- pair of neutral O and Sr atoms in vacuum, positive sign corresponds to δ+ on Sr, lowest electronic state obtained: scalar-relativistic r2SCAN μ(R = 1.6 Å) 5.63 D
- Ir substituting for Al at the coincidence interface of IrAl(110) with Ta-terminated WC-type TaN(0001), substituting on the most compressed Al site, one antisite atom per 1.14 nm², matched at 9:16 surface cells, rotated by 5.9°, TaN strained by -0.4% and -4.2%: r²SCAN (remark: not checked against measurements; an idealized interface, with no sites tried inside the TaN) solute segregation energy, referenced to a substitutional site in bulk IrAl (negative values favour segregation) -0.12 eV
- structural model 3 of SiO₂ on (001)-oriented Si, O vacancy (charge 0; 0.4 Å into the Si from the interface; nearest its centre are Si at 1.4 Å, Si at 1.4 Å and O at 2.4 Å) in a stack: PBEsol on HSE06 geometries (remark: atoms' shifts narrowly missed their lab check; one small model of the interface) mean initial-state Si 2p core-electron binding energy shift (ΔCEBE) induced by the defect on 2 atoms lying 4.2 Å from its centre -0.02 eV
- gas-phase dissociative electron attachment e⁻ + AsHMe → AsMe + H⁻: B2GP-PLYP-D3(BJ)//ωB97X-D3(BJ) (remark: not checked against measurements) thermodynamic energy threshold E_thr at 0 K 2.30 eV